Computed values

We ran PBEsol on Ba2HfOS3 [Immm] (remark: without LO-TO splitting) and found that its ω_max(Γ) is 386 cm^-1.

We ran PBEsol on a (100)-cut slab of tungsten monoboride (about 10 Å thick, with Mo for the outermost W) and found that its density of states N(E) averaged over approximately EF ± 0.2 eV is 0.509 states/eV per atom.

When the neutral point defect V_Sn (site 2 of 2) in ZrTiSn2Se8 [P3m1] (48-atom cell, from the pure elements) is calculated with BEEF-vdW (remark: doubtful: it includes the strain energy of another functional's geometry), the E_form is 3.76 eV.

When HfZr2S3Se3 [R3] is calculated with rVV10, the formation enthalpy is -1.50 eV per atom.

When the (010) surface plane of Ag2Te2Se [C2/m] (8.2 Å film) is calculated with r²SCAN, the work function Φ is 5.15 eV.

When the (11-20) surface plane of MgSc4AgZn2 [R-3m] (7.2 Å film) is calculated with MACE-MPA-0 (machine-learned potential), the γ_surf is 1.11 J/m^2.

We ran MACE-MPA-0 (machine-learned potential) on the point defect P_S (next to 2 S) in NaTlS3 [Cm] (1 in 18) and found that its substitution energy E_sub is -0.34 eV.

We ran MACE-MPA-0 (machine-learned potential) on Ti6CoCu5 [Cmm2] and found that its formation enthalpy is -0.15 eV per atom.